Computed values

Calculations on Au3In2 (P-3m1, #164) with vdW-DF-cx yield a mean density of states in a window of roughly ±0.2 eV centred on EF of 0.265 states/eV per atom. With revPBE, we obtain for MoGeSi (Cmmm, #65) a mean density of states in a window of roughly ±0.2 eV centred on EF of 0.143 states/eV per atom. Calculations on HfMoS4 (P-6m2, #187) ((0001)-plane biaxial strain: -1.5%) with vdW-DF-C09 (remark: doubtful) yield a mean density of states in a window of roughly ±0.2 eV centred on EF of 0.127 states/eV per atom. Calculations on a 2D form of VAsBr (at the lattice parameters of TaAsBr) with DFT-PBEsol yield a mean density of states in a window of roughly ±0.2 eV centred on EF of 0.888 states/eV per atom, a spin polarization ratio near the Fermi energy of -33.55 % and a maximum atom-resolved spin moment of 0.362 Bohr magnetons. Calculations on AsTe (Fm-3m) with DFT (LDA) yield a mean density of states in a window of roughly ±0.2 eV centred on EF of 0.508 states/eV per atom and an average electron speed at the Fermi level of 15.35 10⁵ m/s. With revPBE, we obtain for Fe2P-type Pt2Ge a mean density of states in a window of roughly ±0.2 eV centred on EF of 0.222 states/eV per atom. Calculations on cubic vanadium(IV) carbide with DFT (LDA) yield a mean density of states in a window of roughly ±0.2 eV centred on EF of 0.572 states/eV per atom and an average electron speed at the Fermi level of 4.619 10⁵ m/s. Calculations on a 2D form of lanthanum tritelluride with DFT-PBE yield a mean density of states in a window of roughly ±0.2 eV centred on EF of 0.230 states/eV per atom. With DFT-PBE, we obtain for B2NSb (Cm) a mean density of states in a window of roughly ±0.2 eV centred on EF of 0.266 states/eV per atom and an average electron speed at the Fermi level of 6.778 10⁵ m/s. Calculations on Ta3VC4 (C2/m, #12) with LAK yield a mean density of states in a window of roughly ±0.2 eV centred on EF of 0.403 states/eV per atom. Calculations on B1 germanium carbide ((001)-plane biaxial strain: +1.5%) with WC yield a mean density of states in a window of roughly ±0.2 eV centred on EF of 0.440 states/eV per atom and an average electron speed at the Fermi level of 6.921 10⁵ m/s. With MS2, we obtain for rock-salt LaSe (Fm-3m) a mean density of states in a window of roughly ±0.2 eV centred on EF of 0.593 states/eV per atom and an average electron speed at the Fermi level of 7.001 10⁵ m/s. With rev-vdW-DF2, we obtain for SnMgSSe (P-6m2, #187) (P = 4 GPa) a mean density of states in a window of roughly ±0.2 eV centred on EF of 0.324 states/eV per atom. With DFT-r2SCAN, we obtain for CoAl3 (Pm-3m, #221) (uniaxial [111] strain of +3%, laterally clamped) a mean density of states in a window of roughly ±0.2 eV centred on EF of 0.344 states/eV per atom, an average electron speed at the Fermi level of 5.653 10⁵ m/s, a strain energy per atom of 8.185 meV per atom and a uniaxial stress σ (positive in tension) of 6.412 GPa. Calculations on YPbPS (P4/mmm) (+2.4% biaxial strain in the (001) plane) with DFT-r2SCAN yield a mean density of states in a window of roughly ±0.2 eV centred on EF of 0.055 states/eV per atom, a strain energy per atom of 16.04 meV per atom and an avg. in-plane stress (+ = tension) of 4.173 GPa. Calculations on Hf2CoPtSi4 (Pm, #6) ((001)-plane biaxial strain: +4.5%) with DFT-PBE yield a mean density of states in a window of roughly ±0.2 eV centred on EF of 0.448 states/eV per atom. Calculations on Ag2Cu2Al3 (I4mm, #107) ((001)-plane biaxial strain: +0.5%) with DFT-PBEsol yield a mean density of states in a window of roughly ±0.2 eV centred on EF of 0.228 states/eV per atom, a strain energy per atom of 0.181 meV per atom and an avg. in-plane stress (+ = tension) of 0.417 GPa. With DFT-PBE, we obtain for Hg2SnS2Te (Imm2) a mean density of states in a window of roughly ±0.2 eV centred on EF of 0.314 states/eV per atom. Calculations on BaSb2 (P21/m, #11) ((001)-plane biaxial strain: -1.5%) with SCAN yield a mean density of states in a window of roughly ±0.2 eV centred on EF of 0.099 states/eV per atom. Calculations on RuCoPdSi6 (Imm2) with DFT-PBEsol yield a mean density of states in a window of roughly ±0.2 eV centred on EF of 0.216 states/eV per atom. With DFT-PBE, we obtain for ThCr2Si2-type BaRh2As2 a mean density of states in a window of roughly ±0.2 eV centred on EF of 0.645 states/eV per atom. Calculations on Mn2PdSSe2 (P3m1) (on the lattice of Mn2NiSSe2) with DFT (LDA) yield a mean density of states in a window of roughly ±0.2 eV centred on EF of 0.662 states/eV per atom, a spin polarization ratio near the Fermi energy of -11.53 % and a maximum atom-resolved spin moment of 3.518 Bohr magnetons. With DFT-PBEsol, we obtain for δ-titanium(III) nitride a mean density of states in a window of roughly ±0.2 eV centred on EF of 0.403 states/eV per atom, an average electron speed at the Fermi level of 7.320 10⁵ m/s, a Voigt–Reuss–Hill shear modulus of 201.0 GPa, a Hill-averaged Young's modulus of 493.1 GPa, a C11 of 641.9 GPa and a C12 of 130.5 GPa. When it is measured, the shear modulus is 173 GPa (Brillouin scattering), the Young's modulus is 450 GPa (298 K), the C11 is 631 GPa (cubic) and the C12 is 171 GPa (cubic). With DFT-r2SCAN, we obtain for V2Co3Cu3 (C2/m) (-4.5% uniaxial strain along [001]) a mean density of states in a window of roughly ±0.2 eV centred on EF of 0.587 states/eV per atom.